At the HSE06 + Boltzmann transport with a constant mean free path level, Sn2Al2Sr3 (Immm) (r2SCAN structure, axes a < b < c) (remark: the same calculation in r2SCAN missed its lab check; a component's sign depends on the scattering that is assumed; so anisotropic that a polycrystal's value can lie far from the mean) shows an ordinary weak-field Hall coefficient at 295 K (negative if electron-like) (field along a) of -4.48 ×10⁻¹⁰ m³/C, an ordinary weak-field Hall coefficient at 295 K (negative if electron-like) (field along b) of -0.146 ×10⁻¹⁰ m³/C, an ordinary weak-field Hall coefficient at 295 K (negative if electron-like) (field along c) of 1.06 ×10⁻¹⁰ m³/C and an ordinary weak-field Hall coefficient at 295 K (negative if electron-like) (averaged over directions) of -1.19 ×10⁻¹⁰ m³/C.

At the HSE06 + Boltzmann transport with a constant mean free path level, PbTaSe2 (P-6m2) (r2SCAN structure) (remark: the same calculation in r2SCAN missed its lab check; the lattice has imaginary phonons at 295 K in one or more functionals; a component's sign depends on the scattering that is assumed; so anisotropic that a polycrystal's value can lie far from the mean) shows an ordinary weak-field Hall coefficient at 295 K (negative if electron-like) (field along a) of 5.20 ×10⁻¹⁰ m³/C, an ordinary weak-field Hall coefficient at 295 K (negative if electron-like) (field along c) of 3.05 ×10⁻¹⁰ m³/C and an ordinary weak-field Hall coefficient at 295 K (negative if electron-like) (averaged over directions) of 4.48 ×10⁻¹⁰ m³/C.

According to PBEsol + Boltzmann transport with a constant relaxation time, Sn3Sr5 (I4/mcm) (r2SCAN structure) (remark: the same calculation in r2SCAN missed its lab check on Hall coefficients for a constant mean free path; the structure isn't fully relaxed; a component's sign depends on the scattering that is assumed) has an ordinary weak-field Hall coefficient at 295 K (negative if electron-like) (field along a) of -148 ×10⁻¹⁰ m³/C, an ordinary weak-field Hall coefficient at 295 K (negative if electron-like) (field along c) of -117 ×10⁻¹⁰ m³/C and an ordinary weak-field Hall coefficient at 295 K (negative if electron-like) (averaged over directions) of -137 ×10⁻¹⁰ m³/C.

According to PBEsol + Boltzmann transport with a constant relaxation time, C14 Be2Mo (r2SCAN structure) (remark: the same calculation in r2SCAN missed its lab check on Hall coefficients for a constant mean free path; the mean Hall coefficient's sign depends on the scattering that is assumed) has an ordinary weak-field Hall coefficient at 295 K (negative if electron-like) (field along a) of -3.52 ×10⁻¹⁰ m³/C, an ordinary weak-field Hall coefficient at 295 K (negative if electron-like) (field along c) of 0.906 ×10⁻¹⁰ m³/C and an ordinary weak-field Hall coefficient at 295 K (negative if electron-like) (averaged over directions) of -2.05 ×10⁻¹⁰ m³/C.

According to r2SCAN + Boltzmann transport with a constant mean free path, ZnLiGe (P-6m2) (r2SCAN structure) (remark: this method missed its lab check; so anisotropic that a polycrystal's value can lie far from the mean) has an ordinary weak-field Hall coefficient at 295 K (negative if electron-like) (field along a) of 10.6 ×10⁻¹⁰ m³/C, an ordinary weak-field Hall coefficient at 295 K (negative if electron-like) (field along c) of 4.95 ×10⁻¹⁰ m³/C and an ordinary weak-field Hall coefficient at 295 K (negative if electron-like) (averaged over directions) of 8.70 ×10⁻¹⁰ m³/C.

At the r2SCAN + Boltzmann transport with a constant mean free path level, Sr3Au2 (R-3) (r2SCAN structure) (remark: this method missed its lab check; the mean Hall coefficient's sign depends on the scattering that is assumed; the bands' parts of the mean Hall coefficient nearly cancel, so unequal scattering could change even its sign) shows an ordinary weak-field Hall coefficient at 295 K (negative if electron-like) (field along a) of 3.04 ×10⁻¹⁰ m³/C, an ordinary weak-field Hall coefficient at 295 K (negative if electron-like) (field along c) of 4.05 ×10⁻¹⁰ m³/C and an ordinary weak-field Hall coefficient at 295 K (negative if electron-like) (averaged over directions) of 3.38 ×10⁻¹⁰ m³/C.

At the r2SCAN + Boltzmann transport with a constant mean free path level, InPd5As (P4/mmm) (r2SCAN structure) (remark: this method missed its lab check; a component's sign depends on the scattering that is assumed; the bands' parts of the mean Hall coefficient nearly cancel, so unequal scattering could change even its sign) shows an ordinary weak-field Hall coefficient at 295 K (negative if electron-like) (field along a) of -2.94 ×10⁻¹⁰ m³/C, an ordinary weak-field Hall coefficient at 295 K (negative if electron-like) (field along c) of 5.94 ×10⁻¹⁰ m³/C and an ordinary weak-field Hall coefficient at 295 K (negative if electron-like) (averaged over directions) of 0.022 ×10⁻¹⁰ m³/C.

At the LAK + Boltzmann transport with a constant relaxation time level, AlB2-type BaGa2 (P6/mmm) (r2SCAN structure) (remark: the same calculation in r2SCAN missed its lab check on Hall coefficients for a constant mean free path; the mean Hall coefficient's sign depends on the scattering that is assumed; so anisotropic that a polycrystal's value can lie far from the mean) shows an ordinary weak-field Hall coefficient at 295 K (negative if electron-like) (field along a) of -11.4 ×10⁻¹⁰ m³/C, an ordinary weak-field Hall coefficient at 295 K (negative if electron-like) (field along c) of 37.4 ×10⁻¹⁰ m³/C and an ordinary weak-field Hall coefficient at 295 K (negative if electron-like) (averaged over directions) of 4.88 ×10⁻¹⁰ m³/C.

According to LAK + Boltzmann transport with a constant relaxation time, RhTaP (Pnma) (r2SCAN structure, axes b < a < c) (remark: the same calculation in r2SCAN missed its lab check on Hall coefficients for a constant mean free path) has an ordinary weak-field Hall coefficient at 295 K (negative if electron-like) (field along a) of -0.734 ×10⁻¹⁰ m³/C, an ordinary weak-field Hall coefficient at 295 K (negative if electron-like) (field along b) of -3.54 ×10⁻¹⁰ m³/C, an ordinary weak-field Hall coefficient at 295 K (negative if electron-like) (field along c) of -0.829 ×10⁻¹⁰ m³/C and an ordinary weak-field Hall coefficient at 295 K (negative if electron-like) (averaged over directions) of -1.70 ×10⁻¹⁰ m³/C.

According to HSE06 + Boltzmann transport with a constant relaxation time, CdCoLa4 (F-43m) (r2SCAN structure) (remark: the same calculation in r2SCAN missed its lab check on Hall coefficients for a constant mean free path) has an ordinary weak-field Hall coefficient at 295 K (negative if electron-like) of -19.9 ×10⁻¹⁰ m³/C.

According to PBEsol + Boltzmann transport with a constant relaxation time, α-zirconium diantimonide (r2SCAN structure, axes c < a < b) (remark: the same calculation in r2SCAN missed its lab check on Hall coefficients for a constant mean free path; the mean Hall coefficient's sign depends on the scattering that is assumed; so anisotropic that a polycrystal's value can lie far from the mean) has an ordinary weak-field Hall coefficient at 295 K (negative if electron-like) (field along a) of -19.3 ×10⁻¹⁰ m³/C, an ordinary weak-field Hall coefficient at 295 K (negative if electron-like) (field along b) of -12.4 ×10⁻¹⁰ m³/C, an ordinary weak-field Hall coefficient at 295 K (negative if electron-like) (field along c) of -51.0 ×10⁻¹⁰ m³/C and an ordinary weak-field Hall coefficient at 295 K (negative if electron-like) (averaged over directions) of -27.6 ×10⁻¹⁰ m³/C.

At the r2SCAN+SOC + Boltzmann transport with a constant mean free path level, BaAuSn3 (I4mm) (r2SCAN structure) (remark: the same calculation in r2SCAN missed its lab check; so anisotropic that a polycrystal's value can lie far from the mean) shows an ordinary weak-field Hall coefficient at 295 K (negative if electron-like) (field along a) of 14.5 ×10⁻¹⁰ m³/C, an ordinary weak-field Hall coefficient at 295 K (negative if electron-like) (field along c) of 8.78 ×10⁻¹⁰ m³/C and an ordinary weak-field Hall coefficient at 295 K (negative if electron-like) (averaged over directions) of 12.6 ×10⁻¹⁰ m³/C.

At the PBEsol + Boltzmann transport with a constant relaxation time level, PtNbGe (Pnma) (r2SCAN structure, axes b < a < c) (remark: the same calculation in r2SCAN missed its lab check on Hall coefficients for a constant mean free path) shows an ordinary weak-field Hall coefficient at 295 K (negative if electron-like) (field along a) of -4.55 ×10⁻¹⁰ m³/C, an ordinary weak-field Hall coefficient at 295 K (negative if electron-like) (field along b) of -7.56 ×10⁻¹⁰ m³/C, an ordinary weak-field Hall coefficient at 295 K (negative if electron-like) (field along c) of -1.91 ×10⁻¹⁰ m³/C and an ordinary weak-field Hall coefficient at 295 K (negative if electron-like) (averaged over directions) of -4.67 ×10⁻¹⁰ m³/C.

At the r2SCAN + Boltzmann transport with a constant relaxation time level, GaCu2Sr (R-3m) (r2SCAN structure) (remark: this method missed its lab check on Hall coefficients for a constant mean free path; the mean Hall coefficient's sign depends on the scattering that is assumed; so anisotropic that a polycrystal's value can lie far from the mean) shows an ordinary weak-field Hall coefficient at 295 K (negative if electron-like) (field along a) of 0.077 ×10⁻¹⁰ m³/C, an ordinary weak-field Hall coefficient at 295 K (negative if electron-like) (field along c) of 1.40 ×10⁻¹⁰ m³/C and an ordinary weak-field Hall coefficient at 295 K (negative if electron-like) (averaged over directions) of 0.517 ×10⁻¹⁰ m³/C.

At the LAK + Boltzmann transport with a constant relaxation time level, Ni2SbTe2 (P63/mmc) (r2SCAN structure) (remark: the same calculation in r2SCAN missed its lab check on Hall coefficients for a constant mean free path; without dispersion, so weakly bound layers or chains may lie too far apart; a component's sign depends on the scattering that is assumed; so anisotropic that a polycrystal's value can lie far from the mean) shows an ordinary weak-field Hall coefficient at 295 K (negative if electron-like) (field along a) of 6.72 ×10⁻¹⁰ m³/C, an ordinary weak-field Hall coefficient at 295 K (negative if electron-like) (field along c) of 7.81 ×10⁻¹⁰ m³/C and an ordinary weak-field Hall coefficient at 295 K (negative if electron-like) (averaged over directions) of 7.08 ×10⁻¹⁰ m³/C.

According to PBEsol + Boltzmann transport with a constant mean free path, IrTe2 (C2/m) (r2SCAN structure, axes b < c < a) (remark: the same calculation in r2SCAN missed its lab check; so anisotropic that a polycrystal's value can lie far from the mean) has an ordinary weak-field Hall coefficient at 295 K (negative if electron-like) (averaged over directions) of -3.75 ×10⁻¹⁰ m³/C.

At the PBEsol + Boltzmann transport with a constant mean free path level, monoclinic Bi2Rh (r2SCAN structure, axes b < a < c) (remark: the same calculation in r2SCAN missed its lab check; so anisotropic that a polycrystal's value can lie far from the mean) shows an ordinary weak-field Hall coefficient at 295 K (negative if electron-like) (averaged over directions) of -8.49 ×10⁻¹⁰ m³/C.

At the LAK + Boltzmann transport with a constant relaxation time level, Ti3B4 (Immm) (r2SCAN structure, axes a < b < c) (remark: the same calculation in r2SCAN missed its lab check on Hall coefficients for a constant mean free path; so anisotropic that a polycrystal's value can lie far from the mean) shows an ordinary weak-field Hall coefficient at 295 K (negative if electron-like) (field along a) of 0.815 ×10⁻¹⁰ m³/C, an ordinary weak-field Hall coefficient at 295 K (negative if electron-like) (field along b) of 0.473 ×10⁻¹⁰ m³/C, an ordinary weak-field Hall coefficient at 295 K (negative if electron-like) (field along c) of -0.012 ×10⁻¹⁰ m³/C and an ordinary weak-field Hall coefficient at 295 K (negative if electron-like) (averaged over directions) of 0.425 ×10⁻¹⁰ m³/C.

According to LAK + Boltzmann transport with a constant relaxation time, NbRhSi (Pnma) (r2SCAN structure, axes b < a < c) (remark: the same calculation in r2SCAN missed its lab check on Hall coefficients for a constant mean free path; the mean Hall coefficient's sign depends on the scattering that is assumed) has an ordinary weak-field Hall coefficient at 295 K (negative if electron-like) (field along a) of -4.06 ×10⁻¹⁰ m³/C, an ordinary weak-field Hall coefficient at 295 K (negative if electron-like) (field along b) of -1.15 ×10⁻¹⁰ m³/C, an ordinary weak-field Hall coefficient at 295 K (negative if electron-like) (field along c) of -19.8 ×10⁻¹⁰ m³/C and an ordinary weak-field Hall coefficient at 295 K (negative if electron-like) (averaged over directions) of -8.35 ×10⁻¹⁰ m³/C.

At the r2SCAN + Boltzmann transport with a constant mean free path level, RhNbP (Pnma) (r2SCAN structure, axes b < a < c) (remark: this method missed its lab check; a component's sign depends on the scattering that is assumed) shows an ordinary weak-field Hall coefficient at 295 K (negative if electron-like) (field along a) of 0.202 ×10⁻¹⁰ m³/C, an ordinary weak-field Hall coefficient at 295 K (negative if electron-like) (field along b) of -5.60 ×10⁻¹⁰ m³/C, an ordinary weak-field Hall coefficient at 295 K (negative if electron-like) (field along c) of -2.58 ×10⁻¹⁰ m³/C and an ordinary weak-field Hall coefficient at 295 K (negative if electron-like) (averaged over directions) of -2.66 ×10⁻¹⁰ m³/C.

At the LAK + Boltzmann transport with a constant mean free path level, silver subfluoride (Ag2F) (P-3m1) (r2SCAN structure) (remark: the same calculation in r2SCAN missed its lab check; so anisotropic that a polycrystal's value can lie far from the mean) shows an ordinary weak-field Hall coefficient at 295 K (negative if electron-like) (field along a) of -1.55 ×10⁻¹⁰ m³/C, an ordinary weak-field Hall coefficient at 295 K (negative if electron-like) (field along c) of -2.73 ×10⁻¹⁰ m³/C and an ordinary weak-field Hall coefficient at 295 K (negative if electron-like) (averaged over directions) of -1.95 ×10⁻¹⁰ m³/C.

At the PBEsol + Boltzmann transport with a constant relaxation time level, Ag2Ca (Imma) (r2SCAN structure, axes a < b < c) (remark: the same calculation in r2SCAN missed its lab check on Hall coefficients for a constant mean free path) shows an ordinary weak-field Hall coefficient at 295 K (negative if electron-like) (field along a) of -4.60 ×10⁻¹⁰ m³/C, an ordinary weak-field Hall coefficient at 295 K (negative if electron-like) (field along b) of -1.97 ×10⁻¹⁰ m³/C, an ordinary weak-field Hall coefficient at 295 K (negative if electron-like) (field along c) of -1.87 ×10⁻¹⁰ m³/C and an ordinary weak-field Hall coefficient at 295 K (negative if electron-like) (averaged over directions) of -2.81 ×10⁻¹⁰ m³/C.

At the HSE06 + Boltzmann transport with a constant mean free path level, Ru2B3 (P6_3/mmc) (r2SCAN structure) (remark: the same calculation in r2SCAN missed its lab check; a component's sign depends on the scattering that is assumed) shows an ordinary weak-field Hall coefficient at 295 K (negative if electron-like) (field along a) of 3.77 ×10⁻¹⁰ m³/C, an ordinary weak-field Hall coefficient at 295 K (negative if electron-like) (field along c) of -1.09 ×10⁻¹⁰ m³/C and an ordinary weak-field Hall coefficient at 295 K (negative if electron-like) (averaged over directions) of 2.15 ×10⁻¹⁰ m³/C.

According to r2SCAN+SOC + Boltzmann transport with a constant mean free path, KGa (Pnma) (r2SCAN structure, axes b < c < a) (remark: the same calculation in r2SCAN missed its lab check; the mean Hall coefficient's sign depends on the scattering that is assumed; may not be converged; so anisotropic that a polycrystal's value can lie far from the mean; numerically unsure, as it hardly conducts in one direction) has an ordinary weak-field Hall coefficient at 295 K (negative if electron-like) (field along a) of 19.5 ×10⁻¹⁰ m³/C, an ordinary weak-field Hall coefficient at 295 K (negative if electron-like) (field along b) of -87.1 ×10⁻¹⁰ m³/C, an ordinary weak-field Hall coefficient at 295 K (negative if electron-like) (field along c) of 34.5 ×10⁻¹⁰ m³/C and an ordinary weak-field Hall coefficient at 295 K (negative if electron-like) (averaged over directions) of -11.0 ×10⁻¹⁰ m³/C.